Computed values

B2GP-PLYP-D3(BJ)//ωB97X-D3(BJ) gives the gas-phase EI fragmentation TiF₄(OH₂) + e⁻ → [TiF₃(OH₂)]⁺ + F + 2e⁻ (remark: not checked against measurements) a thermochemical threshold energy at 0 K of 12.92 eV. B2GP-PLYP-D3(BJ)//ωB97X-D3(BJ) gives the gas-phase ion-pair formation e⁻ + WS2 → WS⁺ + S⁻ + e⁻ (remark: not checked against measurements; a ground state's spin is unsure; spin-contaminated) a thermochemical threshold energy at 0 K of 10.88 eV. B2GP-PLYP-D3(BJ)//ωB97X-D3(BJ) gives the gas-phase dissociative ionization e⁻ + GaMe2(GeH3) → GaMe(GeH3)⁺ + CH3 + 2 e⁻ (remark: not checked against measurements) a thermochemical threshold energy at 0 K of 9.08 eV. B2GP-PLYP-D3(BJ)//ωB97X-D3(BJ) predicts that the gas-phase dissociative ionization e⁻ + SiMe2(nPr) → SiMe(nPr)⁺ + CH3 + 2 e⁻ (remark: not checked against measurements) has a thermochemical threshold energy at 0 K of 10.06 eV. CCSD(T)//ωB97X-D3(BJ) predicts that the MnO⁻ + Cl dissociation channel of electron attachment to an isolated MnOCl molecule (remark: not checked against measurements; spin-contaminated) has a thermochemical threshold energy at 0 K of 2.35 eV. PBE0-D3(BJ)//ωB97X-D3(BJ) predicts that the gas-phase dissociative electron attachment e⁻ + InMe2(CF3) → InMe(CF3)⁻ + CH3 (remark: not checked against measurements) has a thermochemical threshold energy at 0 K of 0.66 eV. PBE0-D3(BJ)//ωB97X-D3(BJ) gives the gas-phase dissociative electron attachment e⁻ + BMe(AsH3) → B(AsH3)⁻ (as loosely held pieces) + CH3 (remark: not checked against measurements; a ground state's spin is unsure) a thermochemical threshold energy at 0 K of 2.68 eV. ωB97M-V//ωB97X-D3(BJ) predicts that the gas-phase dissociative ionization e⁻ + SnCl4(SMe2) → SnCl3(SMe2) + Cl⁺ + 2 e⁻ (remark: not checked against measurements) has a thermochemical threshold energy at 0 K of 16.41 eV. B2GP-PLYP-D3(BJ)//ωB97X-D3(BJ) gives the gas-phase dissociative ionization e⁻ + Ru(CO)3(thf) → Ru(CO)2(thf) + CO⁺ + 2 e⁻ (thf: tetrahydrofuran) (remark: not checked against measurements) a thermochemical threshold energy at 0 K of 15.67 eV. PBE0-D3(BJ)//ωB97X-D3(BJ) gives the gas-phase dissociative electron attachment e⁻ + Nb(O)Me2 → Nb(O)Me + CH3⁻ (remark: not checked against measurements) a thermochemical threshold energy at 0 K of 2.98 eV. ωB97M-V//ωB97X-D3(BJ) predicts that the gas-phase dissociative electron attachment e⁻ + YH(NHMe)2 → YH(NHMe)⁻ + NHMe (remark: not checked against measurements) has a thermochemical threshold energy at 0 K of 3.20 eV. ωB97M-V//ωB97X-D3(BJ) predicts that the gas-phase EI fragmentation C₅F₁₂ + e⁻ → [CF₃CF₂CF₂CF₂CF₂]⁺ + F + 2e⁻ (parent molecule: perfluoropentane) has a thermochemical threshold energy at 0 K of 14.08 eV. CCSD(T)//ωB97X-D3(BJ) predicts that the process OsI₂(g) + e⁻ → OsI(g) + I⁺(g) + 2e⁻ (remark: not checked against measurements; includes a large, rough spin-orbit shift) has a thermochemical threshold energy at 0 K of 13.26 eV. CCSD(T)//ωB97X-D3(BJ) gives the gas-phase dissociative electron attachment e⁻ + NiMe → Ni⁻ + CH3 (remark: not checked against measurements) a thermochemical threshold energy at 0 K of 1.42 eV. B2GP-PLYP-D3(BJ)//ωB97X-D3(BJ) gives the gas-phase ion-pair formation e⁻ + SnI4 → SnI3⁺ + I⁻ + e⁻ (remark: not checked against measurements) a thermochemical threshold energy at 0 K of 7.02 eV. ωB97M-V//ωB97X-D3(BJ) gives the gas-phase dissociative ionization e⁻ + SiCpF → SiCp + F⁺ + 2 e⁻ (remark: not checked against measurements) a thermochemical threshold energy at 0 K of 23.83 eV. ωB97M-V//ωB97X-D3(BJ) gives the gas-phase dissociative ionization e⁻ + AlH(vinyl) → Al(vinyl) + H⁺ + 2 e⁻ (remark: not checked against measurements) a thermochemical threshold energy at 0 K of 15.27 eV. ωB97M-V//ωB97X-D3(BJ) gives the gas-phase ion-pair formation e⁻ + TeEtF → TeF⁻ + C2H5⁺ + e⁻ (remark: not checked against measurements) a thermochemical threshold energy at 0 K of 8.09 eV. B2GP-PLYP-D3(BJ)//ωB97X-D3(BJ) gives neutral loss of GeH₃ on electron ionization of gaseous Ga(GeH₃)Cl₂ (products: GaCl₂⁺ + GeH₃ + 2 e⁻) (remark: not checked against measurements) a thermochemical threshold energy at 0 K of 11.00 eV. r²SCAN-D4//ωB97X-D3(BJ) gives the gas-phase dissociative ionization e⁻ + MoCl2(OEt) → MoCl2 + OEt⁺ (rearranged) + 2 e⁻ (remark: not checked against measurements) a thermochemical threshold energy at 0 K of 10.22 eV. PBE0-D3(BJ)//ωB97X-D3(BJ) predicts that the gas-phase ion-pair formation e⁻ + AuMe(PMe3) → Au(PMe3)⁺ + CH3⁻ + e⁻ (remark: not checked against measurements) has a thermochemical threshold energy at 0 K of 8.83 eV. PBE0-D3(BJ)//ωB97X-D3(BJ) predicts that the gas-phase ion-pair formation e⁻ + BMe2(OtBu) → BMe(OtBu)⁺ + CH3⁻ + e⁻ (remark: not checked against measurements) has a thermochemical threshold energy at 0 K of 9.52 eV. ωB97M-V//ωB97X-D3(BJ) gives the gas-phase EI fragmentation WO₂S + e⁻ → [WOS]⁺ + O + 2e⁻ (remark: not checked against measurements) a thermochemical threshold energy at 0 K of 14.63 eV. PBE0-D3(BJ)//ωB97X-D3(BJ) gives the gas-phase dissociative electron attachment e⁻ + SeHMe → SeMe⁻ + H (remark: not checked against measurements) a thermochemical threshold energy at 0 K of 1.45 eV. r²SCAN-D4//ωB97X-D3(BJ) gives the gas-phase dissociative ionization e⁻ + Mg(NMe2)(OH) → Mg(OH) + NMe2⁺ + 2 e⁻ (remark: not checked against measurements; a ground state's spin is unsure; the ion is taken intact, though it has a lower isomer) a thermochemical threshold energy at 0 K of 11.15 eV. PBE0-D3(BJ)//ωB97X-D3(BJ) gives the gas-phase dissociative ionization e⁻ + GaCl2(OPh) → GaCl(OPh) + Cl⁺ + 2 e⁻ (remark: not checked against measurements) a thermochemical threshold energy at 0 K of 17.05 eV. B2GP-PLYP-D3(BJ)//ωB97X-D3(BJ) predicts that the gas-phase dissociative ionization e⁻ + ZrCpF2 → ZrCpF + F⁺ + 2 e⁻ (remark: not checked against measurements) has a thermochemical threshold energy at 0 K of 24.05 eV. B2GP-PLYP-D3(BJ)//ωB97X-D3(BJ) predicts that the gas-phase dissociative ionization e⁻ + ZrCp(NH2) → Zr(NH2)⁺ + Cp + 2 e⁻ (remark: not checked against measurements) has a thermochemical threshold energy at 0 K of 10.70 eV. ωB97M-V//ωB97X-D3(BJ) gives the gas-phase dissociative electron attachment e⁻ + Et2O → CH3CH2OCH2 + CH3⁻ (parent molecule: diethyl ether) (remark: not checked against measurements) a thermochemical threshold energy at 0 K of 3.62 eV. PBE0-D3(BJ)//ωB97X-D3(BJ) predicts that the gas-phase EI fragmentation RuOCl₃ + e⁻ → [RuCl₃]⁺ + O + 2e⁻ (remark: not checked against measurements) has a thermochemical threshold energy at 0 K of 13.49 eV. PBE0-D3(BJ)//ωB97X-D3(BJ) gives gas-phase dissociative attachment (e + AlH(OH)₂ → OH⁻ + AlH(OH)) (remark: not checked against measurements) a thermochemical threshold energy at 0 K of 3.71 eV. ωB97M-V//ωB97X-D3(BJ) predicts that the gas-phase dissociative ionization e⁻ + SeOBr2 → SeOBr + Br⁺ + 2 e⁻ (remark: not checked against measurements) has a thermochemical threshold energy at 0 K of 13.24 eV.